Sr3GeO5 (space group I4cm, No. 108)
functional: r²SCAN
electronic dielectric constant: 3.41
lowest Γ-point optical vibrational wavenumber: 18 cm⁻¹
ω_max(Γ) with LO–TO splitting: 825 cm⁻¹
average polar-mode frequency ⟨ω⟩: 108 cm⁻¹

Ca2FeAlPO3 (space group P4/nmm, No. 129)
functional: PBEsol+U, on the structure from r2SCAN+U
electronic dielectric constant: 9.89

Ra2MnTiO5 (space group Ima2, No. 46)
functional: PBEsol+U, on the structure from r2SCAN+U
electronic dielectric constant: 5.30

Ba3SiO5 (space group I4/mcm)
functional: HSE06
electronic dielectric constant: 3.42
lowest Γ-point optical vibrational wavenumber: 37 cm⁻¹
ω_max(Γ) with LO–TO splitting: 962 cm⁻¹

Mg6SiO8 (space group Fm-3m, No. 225)
functional: r2SCANh
electronic dielectric constant: 2.81
lowest Γ-point optical vibrational wavenumber: 224 cm⁻¹
ω_max(Γ) with LO–TO splitting: 819 cm⁻¹

BaNb2O6 (space group C2221)
functional: r2SCANh
electronic dielectric constant: 4.60
lowest Γ-point optical vibrational wavenumber: 43 cm⁻¹
ω_max(Γ) with LO–TO splitting: 921 cm⁻¹

NiTeO4 (space group P2/c, No. 13)
functional: HSE06, on the structure from r2SCAN+U
electronic dielectric constant: 4.30

Gd3Y5O12 (space group P1)
functional: HSE06, on the structure from r2SCAN
electronic dielectric constant: 3.62

1:2 ordered perovskite Ba3MgTa2O9
functional: r2SCANh
electronic dielectric constant: 4.09
lowest Γ-point optical vibrational wavenumber: 101 cm⁻¹
ω_max(Γ) with LO–TO splitting: 827 cm⁻¹

Bi6WO12 (space group R-3, No. 148)
functional: HSE06
electronic dielectric constant: 5.37
lowest Γ-point optical vibrational wavenumber: 59 cm⁻¹
ω_max(Γ) with LO–TO splitting: 843 cm⁻¹

ZnGaPS (space group R3m, No. 160)
functional: r²SCAN
electronic dielectric constant: 7.25
lowest Γ-point optical vibrational wavenumber: 78 cm⁻¹
ω_max(Γ) with LO–TO splitting: 403 cm⁻¹
average polar-mode frequency ⟨ω⟩: 293 cm⁻¹

WO3 (space group P21/c)
functional: r2SCANh
electronic dielectric constant: 4.95
lowest Γ-point optical vibrational wavenumber: 58 cm⁻¹
ω_max(Γ) with LO–TO splitting: 1095 cm⁻¹
expt.: WO3 (phase not stated): electronic permittivity = 5 (298 K, evaporated film)